{"compound": "neutral Ne atom interacting with a neutral Bi atom in vacuum", "system": "lowest potential curve found, separated-atom asymptote set to zero", "method": "scalar-relativistic Hartree-Fock", "remark": "not checked against measurements", "interatomic potential at 0.25 Å [eV]": 8005.0, "interatomic potential at 0.3 Å [eV]": 5160.5, "interatomic potential at 0.35 Å [eV]": 3495.6, "interatomic potential at 0.4 Å [eV]": 2459.5, "interatomic potential at 0.45 Å [eV]": 1772.2, "interatomic potential at 0.5 Å [eV]": 1297.3}
{"compound": "reaction Al(C2H5)(dmap)* → Al(C2H5)* + dmap* on Al/Ni-terminated NiAl(110)", "system": "dmap: 1-dimethylamino-2-propoxide", "method": "harmonic transition-state theory on optB88-vdW//rev-vdW-DF2", "remark": "the same calculation in rev-vdW-DF2 missed its lab check on barriers; DFT didn't follow the whole path", "log10(kf/s⁻¹) at 200 °C": 1.5, "log10(kf/s⁻¹) at 300 °C": 3.5, "log10(kf/s⁻¹) at 400 °C": 4.9, "log10 of the site-normalized backward rate constant in s⁻¹ at unit coverages, 300 °C": 9.8}
{"compound": "the aqueous cleavage of the Si-C bond of Si(OH)3-C≡CH (a cluster model of a low-k film, as made or after a plasma) by OH⁻", "system": "3 further explicit waters, etchant at 1 mol/L, associative path", "method": "ωB97M-V/C-PCM//B3LYP-D4", "remark": "this method missed its lab check; the change with temperature is unreliable", "decadic logarithm of the Eyring–Polanyi rate per bond in s⁻¹ at 80 °C with etchant at 1 mol dm⁻³": 4.5}
{"compound": "P42/nmc tetragonal Hf0.5Zr0.5O2, Er on 6.25% of cation sites, compensating O vacancies on 1.56% of O sites", "system": "in-plane lattice fixed to the polar phase's (001) plane at 0% biaxial strain, most stable orientation of this phase, one Hf15Zr15Er2O63 special quasirandom structure", "method": "LDA", "remark": "not checked against measurements; the tetragonal cell is distorted, and is tetragonal only on average", "minimum pseudocubic lattice parameter [Å]": 5.011, "median of the three pseudocubic lattice parameters [Å]": 5.040, "longest pseudocubic lattice constant [Å]": 5.206}
{"compound": "TaN(001)/a-HfO2/TaN(001) stack", "system": "IF2", "method": "LAK", "remark": "one small model of the interface; the same calculation in HSE06 failed its lab check", "barrier for electron emission from the metal Fermi level to the oxide conduction band edge [eV]": 0.76}
{"compound": "nickel disilicide", "space_group": "Fm-3m, no. 225", "system": "randomly located nickel vacancy defects (V_Ni), 9% of Ni sites, equivalent to 2.9 per 100 total lattice sites", "method": "PBEsol", "smallest nearest-neighbour separation between nickel atoms [Å]": 3.69, "d_min(Ni–Si) [Å]": 2.30, "smallest nearest-neighbour separation between silicon atoms [Å]": 2.40}
{"compound": "amorphous carbon-doped silicon oxide (SiCOH) with a methyl/Si molar ratio of two thirds (represented by Si27C18O45H54)", "system": "one triplet O2 molecule", "method": "PBE0-D3(BJ) on r²SCAN+rVV10 geometries", "remark": "not checked against measurements; the glass is a bond-switching model; the search can miss sites where the gas takes an electron or reacts", "median over 5 cells of the minimum solution energy (relative to the free gas, negative if bound) [eV]": -0.18}
{"compound": "Ir(111)-(2×2) with 0.25 ML of O in fcc sites", "system": "surface Ir atom (bonded to 9 Ir, and to I of the adsorbate; 1.3 Å below the adsorbate-free surface's top heavy atom; one of 3 alike) beside reacted HI (split into I (on Ir) and H (on O)), coverage 0.98 × 10¹⁴ cm⁻²", "method": "r²SCAN on r²SCAN+rVV10 geometries", "remark": "other products may be lower", "Bader effective charge of iridium in the ground state [e]": -0.04, "net Bader charge of the core-ionized iridium atom, core-hole charge included [e]": -0.19, "initial-state Ir 4f7/2 CLS range over like atoms (max − min) [eV]": 0.29}
{"compound": "InP:Si (F-43m, N_Si = 7.3×10²⁰ cm⁻³, 3.7% of P sites)", "system": "periodically repeated neutral impurity, at the pure host's r2SCAN+rVV10 lattice constants, SOC not included", "method": "HSE06 on r²SCAN geometries", "remark": "this method missed its lab check", "calculated Eg(doped) − Eg(undoped), taken between host-like band edges [eV]": -0.153}
{"compound": "monoclinic hafnia", "system": "hafnium-site boron, chemical potentials referenced to the elemental phases", "method": "HSE06", "remark": "a hybrid suits this metal reservoir poorly; not checked against measurements", "midgap formation energy [eV]": 5.39, "most stable charge state with the Fermi level at midgap [e]": -1, "E_form at the VBM (q = +3) [eV]": 4.60, "E_form at the VBM (q = -1) [eV]": 8.23}
{"compound": "antipolar Pbca ZrO2 (100) slab in vacuum (6 cation layers)", "system": "Miller indices referred to a 10.1 × 5.3 × 5.1 Å cell, 1 HF adsorbed per 27 Å² surface cell on each side", "method": "r²SCAN+rVV10", "remark": "not checked against measurements; sensitive to the arrangement of H", "size of the vacuum-level shift from one face to the other [eV]": 0.02, "change in ionization potential relative to the bare film (from the bulk VBM, averaged over both surfaces) [eV]": 0.55}
{"compound": "H transfer from adsorbed cyclo[CCH2CCHCHCHCHCH] to the Si-terminated PtSi(011) surface (indexed with b < a < c) to form adsorbed cyclo[CCCH2CCHCHCHCH]", "method": "rev-vdW-DF2", "remark": "not checked against measurements", "energy change of the surface reaction, each species adsorbed on its own [eV]": 0.42}
{"compound": "Si-rich a-SiN:H (13% H) containing one added Cu atom", "system": "net charge +1, mean of per-cell minimum-energy sites", "method": "r²SCAN", "remark": "this method missed its lab check; the glass is a bond-switching model", "NN distance around Cu [Å]": 1.96}
{"compound": "gas-phase dissociation WH3⁺ (rearranged) → WH2⁺ (rearranged) + H", "method": "ωB97M-V//ωB97X-D3(BJ)", "remark": "not checked against measurements; a ground state's spin is unsure", "D(0 K) [eV]": 2.62}
{"compound": "4H-SiC (P63mc) with Bi on 2.08% of the C sites (1.0×10²¹ cm⁻³)", "system": "periodic array of neutral dopants, site beside 4 Si (hexagonal), at the undoped r2SCAN lattice, site symmetry 3m, no spin-orbit coupling", "method": "HSE06 on r²SCAN geometries", "remark": "not checked against measurements", "calculated undoped host band gap [eV]": 3.136}
{"compound": "D022 Al3Hf", "system": "Al3Ti-type structure", "method": "PBEsol", "remark": "not checked against measurements", "ballistic-limit conductance per cross-sectional area, current crossing the (001) plane [×10¹⁵ S/m²]": 0.472, "ballistic-limit conductance per cross-sectional area, current crossing the (100) plane [×10¹⁵ S/m²]": 0.522, "ballistic-limit conductance per cross-sectional area, current crossing the (110) plane [×10¹⁵ S/m²]": 0.464, "ballistic-limit conductance per cross-sectional area, current crossing the (101) plane [×10¹⁵ S/m²]": 0.517, "ballistic-limit conductance per cross-sectional area, current crossing the (111) plane [×10¹⁵ S/m²]": 0.473, "mean ballistic G/A, averaged over all planes [×10¹⁵ S/m²]": 0.494}
{"compound": "intermediate of the gas-phase insertion Co(tmeda)Cl2 + SiH2 → Co(SiH2Cl)(tmeda)Cl", "system": "quartet, with both the old and the new bonds, off the path; tmeda: tetramethylethylenediamine", "method": "ωB97X-D3(BJ)", "r_Co–Cl (bond cleaved in the reaction) [Å]": 2.35, "Co-Cl Mayer bond order (bond broken by the reaction)": 0.54, "r(Co–Si) for the bond made in the reaction [Å]": 2.89, "Mayer bond order of the new Co–Si bond made by the reaction": 0.23, "r(Si–Cl) for the bond made in the reaction [Å]": 2.32, "Mayer bond order of the new Si–Cl bond made by the reaction": 0.60}
{"compound": "fragmentation of cyclo[CH(SiCl2)CHCHCHCH] into cyclopentadienyl and SiCl2 (all species adsorbed) on the (021) plane of C49-TiSi2 (Si termination, axes ordered a < c < b)", "method": "harmonic transition-state theory on RPBE//rev-vdW-DF2", "log10(kf/s⁻¹) at 200 °C": 5.8, "log10(kf/s⁻¹) at 300 °C": 7.2, "log10(kf/s⁻¹) at 400 °C": 8.2, "log10 of the site-normalized backward rate constant in s⁻¹ at unit coverages, 300 °C": 5.3}
{"compound": "β-silicon nitride", "system": "silicon-site chromium, total spin moment of 3 μB in the -1 charge state and 4 μB in the -2 charge state", "method": "r²SCAN", "remark": "this method missed its lab check", "(−1/−2) thermodynamic transition level above the valence band edge [eV]": 3.76, "(−1/−2) thermodynamic transition level below the conduction band edge [eV]": 1.23}
{"compound": "rearranged form of fluorinated rutile TiO2(110), with terminal F and bridging F, after adsorbing 7.0 HF per nm²", "system": "reaction HF(g) → HF(surface, split or whole), 1.15 nm² cell", "method": "r²SCAN+rVV10", "remark": "not checked against measurements; a rebuilt layer, which a real surface needn't reach; sensitive to the slab's thickness", "mean ΔE_rxn from zero up to this coverage [eV]": -0.94, "interval-averaged reaction energy (coverage from 5.2/nm² to the current coverage) [eV]": -0.74}
{"compound": "BCl3/Ta(110), clean surface", "system": "0.81 intact molecules per nm²", "method": "vdW-DF2", "remark": "at best metastable, as a reacted form is lower in r2SCAN+rVV10", "shortest interfacial Cl-Ta bond, adsorbate Cl to substrate Ta [Å]": 2.64}
{"compound": "3-layer H-phase MoTe2 with the stacking sequence AbA-CaC-AbA", "system": "stacking written from the bottom layer up, anion sites capitalized, field D/ε0 applied normal to the layers, positive toward the top, no relaxation in the field", "method": "rev-vdW-DF2", "remark": "not checked against measurements", "out-of-plane electronic polarizability per unit area divided by ε_0 (slope of potential step vs. field) [Å]": 19.19}
{"compound": "In-substituted wurtzite Al0.67Sc0.33N (16.7% cation-site substitution)", "system": "cell and ions relaxed to zero stress, single Al24Sc16In8N48 SQS cell", "method": "r²SCAN+rVV10", "calculated density [g/cm³]": 4.157, "effective polar optical phonon frequency in the plane normal to c [1/cm]": 576, "effective IR-active phonon frequency for E ∥ c [1/cm]": 475}
{"compound": "Al2O3 on (0001)-oriented Al0.25Ga0.75N", "system": "N atom (bonded to 4 Ga at 1.93 to 1.95 Å; 1.5 Å into the Al0.25Ga0.75N from the interface at the Ga face (0001) of Al0.25Ga0.75N) in a stack", "method": "PBEsol ΔSCF on HSE06 geometries", "remark": "atoms' shifts narrowly missed their lab check; one small model of the interface; the glass has partly ordered", "N 1s XPS peak shift toward higher binding energy from the average position inside the Al0.25Ga0.75N [eV]": 0.14, "initial-state contribution to the N 1s core-level shift relative to the mean line inside the Al0.25Ga0.75N [eV]": 0.15, "N 1s final-state shift vs. the mean BE inside the Al0.25Ga0.75N layer [eV]": -0.01}
{"compound": "the aqueous equilibrium [NiCl2(H2O)4] + Cl⁻ ⇌ [NiCl3(H2O)3]⁻ + H2O", "method": "ωB97M-V/SMD//B3LYP-D4 with no outer waters", "remark": "this method missed its lab check; the method's mean absolute error on like measurements is 8.1 log units", "log stability constant (log₁₀ K) at 25 °C": 3.2, "standard reaction free energy ΔG° at 25 °C [kJ mol⁻¹]": -18.0}
{"compound": "gaseous SbH2(OEt)⁺", "system": "doublet, cation of: ethoxodihydridoantimony", "method": "ωB97X-D3(BJ)", "Sb–H interatomic distance (central atom to ligand) [Å]": 1.687, "interatomic distance d(Sb-O) [Å]": 1.893, "H–Sb–H interatomic angle [deg]": 108, "smallest H–Sb–O valence angle [deg]": 98, "maximum bond angle θ(H-Sb-O) [deg]": 107}
{"compound": "Ti in place of one Si atom 1.5 Å below the Si-terminated IrSi(011) surface", "system": "axes b < a < c", "method": "rev-vdW-DF2", "remark": "a whole plane shifted sideways, so it may depend on the slab's size", "Ti height above the topmost atoms of the clean surface [Å]": -1.67, "displacement Δr of Ti from its nominal lattice site [Å]": 0.44, "minimum Ti–Ir interatomic distance [Å]": 2.49, "minimum Ti–Si interatomic distance [Å]": 2.70, "Bader charge on Ti [e]": 1.41, "maximum host-atom displacement [Å]": 0.44}
{"compound": "SiFCH3 adsorbed on Si-terminated tetragonal WSi2(112)", "method": "RPBE//rev-vdW-DF2", "remark": "the same calculation in rev-vdW-DF2 missed its lab check", "formation energy relative to CH4(g), SiH4(g), HF(g) and H2(g) [eV]": -0.89}
{"compound": "amorphous InGaZnO4 of low density (4.75 g/cm³)", "system": "Ga atom (with a share of the trapped electrons; neighbours O at 1.87, 1.88 and 1.89 Å; nearest metal In at 2.70 Å; 1.62 Å from the defect) at an O vacancy (charge 0; the missing O was bonded to 2 In and 1 Ga; nearest metals Ga at 1.6 Å, In at 1.8 Å, In at 2.4 Å, Ga at 3.4 Å and In at 3.6 Å)", "method": "r²SCAN", "remark": "a learned potential made the glass", "s-electron gain inside the atomic sphere vs. the same atom with no defect": 0.07}
{"compound": "bare Mo(110)", "system": "MoCl5 adsorbed on a full inhibitor layer of benzaldehyde (bound by benzaldehyde → C7H5O* + ½ H2; 2.0 per nm²), 1.54 nm² cell", "method": "r²SCAN+rVV10", "minimum Cl(molecule)–Mo(surface) distance [Å]": 2.47, "height of the precursor Mo atom above the topmost heavy atom of the undisturbed layer [Å]": 2.0, "net Bader charge on the adsorbed molecule [e]": -1.25}
{"compound": "hydroxylated alpha-Al2O3 (0001) surface with 15.3 bridging OH groups per square nanometre", "system": "reaction O-H* + Hf(NEt2)4 → O-Hf(NEt2)3* + HNEt2 (first ligand exchange), 1.37 nm² surface cell", "method": "r²SCAN+rVV10", "Bader net atomic charge on the reacting H atom, transition state [e]": 0.55, "Bader net atomic charge on the reacting Hf atom, transition state [e]": 2.50, "Bader net atomic charge on the reacting N atom, transition state [e]": -1.20}
{"compound": "gas-phase dissociation ZnH(NMe2) → Zn(NMe2) + H", "method": "PBE0-D3(BJ)//ωB97X-D3(BJ)", "remark": "not checked against measurements", "energy required to break the bond at T = 0 K [eV]": 3.34}